Simulation summary

At the HSE06-D3(BJ) on r2SCAN+rVV10 geometries level, 5L-WS₂ in the AbA/CaC/AcA/CbC/BcB stacking configuration (stacking listed bottom to top, anions in uppercase) (remark: not checked against measurements) shows an electrostatic potential of the top vacuum region relative to the bottom one of -1.2 mV and a perpendicular 2D polarization P_⊥ (positive from bottom to top) of -0.011 pC/m.

According to optB86b-vdW, a bilayer of α-In2Se3 (fourfold side up) on α-In2Se3 (fourfold side down) in AbBcA BaCcB stacking (under a vertical pressure of 0.5 GPa, sites lettered from the bottom, anions in capitals) (remark: not checked against measurements; a layer's own planes slip at some shifts, so it may keep its form only by symmetry) has an electrostatic potential of the top vacuum region relative to the bottom one of 36.0 mV, a frequency of the shearing vibration between rigid layers of 14.5 cm⁻¹, an interlayer breathing frequency ω_LB in the rigid-layer model of 24.9 cm⁻¹ and a V_top − V_bottom (mean electrostatic potential at each layer's atoms) of 36.3 mV.

According to optB86b-vdW, an R-stacked bilayer of trigonal prismatic MoS₂ with the top-layer anions directly above the bottom-layer metal atoms (+2% equibiaxial strain, bottom-up stacking notation, uppercase anions) (remark: not checked against measurements) has an electrostatic potential of the top vacuum region relative to the bottom one of -66.0 mV, a frequency of the shearing vibration between rigid layers of 22.6 cm⁻¹, an interlayer breathing frequency ω_LB in the rigid-layer model of 37.0 cm⁻¹, a VB splitting at K (top two bands) of 71 meV and a V_top − V_bottom (mean electrostatic potential at each layer's atoms) of -64.5 mV.

According to HSE06-D3(BJ) on r2SCAN+rVV10 geometries, a 5-layer stack of WSe2 in AbA BcB CaC BcB CaC stacking (stacking listed bottom to top, anions in uppercase) (remark: not checked against measurements) has an electrostatic potential of the top vacuum region relative to the bottom one of -91.0 mV and a perpendicular 2D polarization P_⊥ (positive from bottom to top) of -0.806 pC/m.

At the HSE06-D3(BJ) on r2SCAN+rVV10 geometries level, monolayer H-WSTe (S-W-Te from bottom to top) on monolayer WSe₂ with AbA CaC stacking (anion positions in capital letters, lowest plane first, strained to remove the lattice mismatch) (remark: not checked against measurements) shows an electrostatic potential of the top vacuum region relative to the bottom one of 1530.0 mV.

According to HSE06-D3(BJ) on r2SCAN+rVV10 geometries, trilayer MoS₂–WS₂–WS₂ stacked AbA–CaC–AcA from the bottom up (anion positions in capital letters, lowest plane first, strained to remove the lattice mismatch) (remark: not checked against measurements) has an electrostatic potential of the top vacuum region relative to the bottom one of 74.3 mV and a perpendicular 2D polarization P_⊥ (positive from bottom to top) of 0.658 pC/m.

According to rev-vdW-DF2, an antiparallel bilayer of CdI2-type ZnCl2 on H-MoTe2 in AbA AcB stacking (anion positions in capital letters, lowest plane first, strained to remove the lattice mismatch) (remark: not checked against measurements) has an electrostatic potential of the top vacuum region relative to the bottom one of 78.6 mV.

According to rev-vdW-DF2, a bilayer of H-MoSTe (S-Mo-Te from the bottom) on MoSe2 in AbA CbC stacking (sites lettered from the bottom, anions in capitals, strained to a common lattice) (remark: not checked against measurements) has an electrostatic potential of the top vacuum region relative to the bottom one of 1324.0 mV, a frequency of the shearing vibration between rigid layers of 16.5 cm⁻¹ and an interlayer breathing frequency ω_LB in the rigid-layer model of 28.2 cm⁻¹.

According to rev-vdW-DF2, an antiparallel bilayer of WSi2N4 on MoSi2N4 in AbBcBbA AcCbCcA stacking (anion positions in capital letters, lowest plane first, strained to remove the lattice mismatch) (remark: not checked against measurements) has an electrostatic potential of the top vacuum region relative to the bottom one of 1.6 mV.

According to HSE06-D3(BJ) on r2SCAN+rVV10 geometries, a parallel bilayer of GaSe-type AlS on H-MoTe2 in AbA BccB stacking (sites lettered from the bottom, anions in capitals, strained to a common lattice) (remark: not checked against measurements) has an electrostatic potential of the top vacuum region relative to the bottom one of 61.5 mV.

At the rev-vdW-DF2 level, a parallel bilayer of CdBr2 on InSe in AbbA AbC stacking (sites lettered from the bottom, anions in capitals, strained to a common lattice) (remark: not checked against measurements) shows an electrostatic potential of the top vacuum region relative to the bottom one of 17.2 mV.

According to optB86b-vdW, a bilayer of MoSSe (S-Mo-Se from the bottom) on WSe2 in AbA CbC stacking (sites lettered from the bottom, anions in capitals, strained to a common lattice) (remark: not checked against measurements) has an electrostatic potential of the top vacuum region relative to the bottom one of 588.1 mV, a frequency of the shearing vibration between rigid layers of 13.5 cm⁻¹ and an interlayer breathing frequency ω_LB in the rigid-layer model of 27.1 cm⁻¹.

According to HSE06-D3(BJ) on r2SCAN+rVV10 geometries, a 5-layer stack of BN in Ab Bc Ab Ba Ac stacking (sites lettered from the bottom, anions in capitals) (remark: not checked against measurements) has an electrostatic potential of the top vacuum region relative to the bottom one of 109.5 mV and a perpendicular 2D polarization P_⊥ (positive from bottom to top) of 0.970 pC/m.

At the HSE06-D3(BJ) on r2SCAN+rVV10 geometries level, an antiparallel SnSe₂ homobilayer with the stacking sequence AbC AcB (stacking listed bottom to top, anions in uppercase) (remark: not checked against measurements) shows an electrostatic potential of the top vacuum region relative to the bottom one of 14.5 mV.

At the optB86b-vdW level, the WSSe/WSe₂ van der Waals bilayer (AbA BcB, upper layer ordered Se-W-S from the interface) (anion positions in capital letters, lowest plane first, strained to remove the lattice mismatch) (remark: not checked against measurements) shows an electrostatic potential of the top vacuum region relative to the bottom one of -760.1 mV, a frequency of the shearing vibration between rigid layers of 14.7 cm⁻¹ and an interlayer breathing frequency ω_LB in the rigid-layer model of 25.6 cm⁻¹.

At the optB86b-vdW level, bilayer InSe (parallel, AbbA BccB stacking) (-2% equibiaxial strain, bottom-up stacking notation, uppercase anions) (remark: not checked against measurements) shows an electrostatic potential of the top vacuum region relative to the bottom one of -15.5 mV, a frequency of the shearing vibration between rigid layers of 12.4 cm⁻¹, an interlayer breathing frequency ω_LB in the rigid-layer model of 22.8 cm⁻¹ and a V_top − V_bottom (mean electrostatic potential at each layer's atoms) of -14.9 mV.

According to HSE06-D3(BJ) on r2SCAN+rVV10 geometries, a parallel bilayer of CdI2-type CaCl2 on InSe midway between AbbA BcA and AbbA CaB stacking (anion positions in capital letters, lowest plane first, strained to remove the lattice mismatch) (remark: not checked against measurements) has an electrostatic potential of the top vacuum region relative to the bottom one of 68.3 mV.

According to HSE06-D3(BJ) on r2SCAN+rVV10 geometries, a 4-layer stack of GaSe in AbbA BccB CaaC AbbA stacking (stacking listed bottom to top, anions in uppercase) (remark: not checked against measurements) has an electrostatic potential of the top vacuum region relative to the bottom one of -46.5 mV and a perpendicular 2D polarization P_⊥ (positive from bottom to top) of -0.412 pC/m.